DFT results

formula	symmetry	method	result
Hf2GaGe (hafnium gallium germanide)	P2_1/m, No. 11	r2SCAN meta-GGA	DOS(EF) (with SOC) 0.36 per eV per atom
PdPtZn2 intermetallic	P4/mmm, No. 123	r2SCAN meta-GGA	DOS(EF) (with SOC) 0.20 per eV per atom
TlCuF4	I4/mcm	r2SCAN meta-GGA	DOS(EF) (with SOC) 0.20 per eV per atom
Cu2FeSn3S8 (copper iron tin sulfide)	R-3m, No. 166	r2SCAN meta-GGA	DOS(EF) (with SOC) 0.14 per eV per atom
NaCa4AgSn2 intermetallic	R-3m, No. 166	r2SCAN meta-GGA	DOS(EF) (with SOC) 0.13 per eV per atom
ThRhSn intermetallic	P-62m, No. 189	r2SCAN meta-GGA	DOS(EF) (with SOC) 0.23 per eV per atom
Ba2Sb (barium antimonide)	Pnma, No. 62	r2SCAN+rVV10	DOS(EF) (with SOC) 0.08 per eV per atom
Fr3Co2Cl8 (francium cobalt chloride)	R-3m, No. 166	r2SCAN+U+rVV10	DOS(EF) (with SOC) 0.67 per eV per atom
EuIrIn4 intermetallic	Pmma, No. 51	r2SCAN meta-GGA	DOS(EF) (with SOC) 0.56 per eV per atom
RuIr2Zn	P4/mmm	r2SCAN meta-GGA	DOS(EF) (with SOC) 0.59 per eV per atom; cohesive energy including spin-orbit coupling 5.21 eV atom⁻¹
YMg2Pt9 intermetallic	R-3m, No. 166	r2SCAN meta-GGA	DOS(EF) (with SOC) 0.67 per eV per atom; cohesive energy including spin-orbit coupling 5.13 eV atom⁻¹
Mg3Pd2AuGa3 intermetallic	P-62m, No. 189	r2SCAN meta-GGA	DOS(EF) (with SOC) 0.29 per eV per atom
V2Rh3Pt3 intermetallic	Pm, No. 6	r2SCAN meta-GGA	DOS(EF) (with SOC) 0.82 per eV per atom; cohesive energy including spin-orbit coupling 5.54 eV atom⁻¹
Ta3Mo8	C2/m	r2SCAN meta-GGA	DOS(EF) (with SOC) 0.46 per eV per atom
Hf2AuAl2 intermetallic	P4/mbm, No. 127	r2SCAN meta-GGA	DOS(EF) (with SOC) 0.24 per eV per atom
ScAu8Al2 intermetallic	C2/m, No. 12	r2SCAN meta-GGA	DOS(EF) (with SOC) 0.25 per eV per atom
TiRhPtZn intermetallic	I-4m2, No. 119	r2SCAN meta-GGA	DOS(EF) (with SOC) 0.32 per eV per atom; cohesive energy including spin-orbit coupling 5.00 eV atom⁻¹
LaPd4CuSn2 intermetallic	R-3m, No. 166	r2SCAN meta-GGA	DOS(EF) (with SOC) 0.52 per eV per atom
Sc4TaIr5 intermetallic	P4/mmm, No. 123	r2SCAN meta-GGA	DOS(EF) (with SOC) 0.51 per eV per atom; cohesive energy including spin-orbit coupling 6.50 eV atom⁻¹
Ca2IrO4 (calcium iridium oxide)	I4_1/acd, No. 142	r2SCAN meta-GGA	DOS(EF) (with SOC) 0.22 per eV per atom; cohesive energy including spin-orbit coupling 5.37 eV atom⁻¹
Ca2CuAu2	Immm	r2SCAN meta-GGA	DOS(EF) (with SOC) 0.41 per eV per atom
La4IrAg intermetallic	F-43m, No. 216	r2SCAN meta-GGA	DOS(EF) (with SOC) 0.94 per eV per atom
Ta4VRu5 intermetallic	P4/mmm, No. 123	r2SCAN meta-GGA	DOS(EF) (with SOC) 0.88 per eV per atom; cohesive energy including spin-orbit coupling 6.86 eV atom⁻¹
Y2Sc4C3Bi3	C2/c, No. 15	r2SCAN meta-GGA	DOS(EF) (with SOC) 0.33 per eV per atom